trigonal ClFe2P (P3m1), on the lattice of Co2PCl by DFT-PBEsol => magnetization M 0.99 μB per atom
hexagonal HgMn4Pb (P-6m2), +2.4% biaxial strain in the (10-10) plane, other dimensions held by DFT (LDA) => magnetization M 0.04 μB per atom